Crystal, Symmetry, System, Functional, Remark, Result
diamond cubic Si, Fd-3m, "Bi on Si's site next to C on Si's site, charge -1, Cs but nearly C3v symmetry, local vibrational mode: the 2nd highest of 2", RPBE at r2SCAN's lattice, -, "ω_harm (64-site cell, 1 k-point) 687 1/cm"
a-SiO2 with 4.1 surface OH sites per nm², -, "band of the bend of CH bonded to two C (the 4th highest in wavenumber of 6 such; 2 modes per cell) at the reacting site after the step O-H* + SiPh(OMe)3 → O-SiPh(OMe)2* + MeOH, cell area 1.5 nm²", r2SCAN+rVV10, "such values missed their lab check in r2SCAN+rVV10; one small patch, and a learned potential made the glass; the product may have lower forms", intensity-weighted mean harmonic frequency 1026 1/cm; harmonic wavenumber after deuteration (H → D) 845 1/cm
monoclinic hafnium(IV) oxide, P21/c, "(Ta_Hf–C_O) defect complex, charge -1, at a 4-fold site of O, C1 symmetry, local vibrational mode: the only one, mainly a stretch of Ta-C", r²SCAN, "its lab check passed, but had no case like this", harmonic vibrational wavenumber 917 1/cm; harmonic wavenumber ν̃ with the defect's carbon-12 atom replaced by carbon-13 888 1/cm
β-Si3N4(0001) with 6.0 NH2 and 6.0 NH per nm², -, "band of the C-C stretch of CH bonded to two C and Hf (mixed with the bend of CH bonded to two C and Hf; C-C stretch of CH3 bonded to C; the 3rd highest in wavenumber of 3 such; one mode per cell) at the reacting site after the step N-H* + Hf(MeCp)2Me(OMe) → N-Hf(MeCp)2(OMe)* + CH4, 1.5 nm² cell", r2SCAN+rVV10, such values missed their lab check in r2SCAN+rVV10; the product may have lower forms, ω_harm 1267 1/cm; harmonic wavenumber after deuteration (H → D) 1220 1/cm